1T-SnS2, +1.2% shear strain between [0001] and [11-20] by PET-OMat-S+D3(BJ) (machine-learned potential) -> energy relative to the unstrained cell 0.083 meV/atom, shear stress 0.104 GPa
Cd2Mg2SeTe3 (P3m1), +4.5% shear strain between [1-100] and [11-20] by PET-OMAD-S (machine-learned potential) -> energy relative to the unstrained cell 2.296 meV/atom, shear stress 0.535 GPa